Compound	Symmetry	Functional	Density [g/cm³]	Energy above competing phases [meV/atom]	Cohesive energy [eV/atom]
BaRu2O5F2	C2	r2SCAN+rVV10	4.78	460	4.72
LiHC2O4·H2O	No. 1	r2SCAN+rVV10	1.95	49	4.81
sodium lutetium sulfide	No. 164	r2SCAN	4.95	46	4.89
NbIrSn	F-43m	r2SCAN	11.24	-241	6.26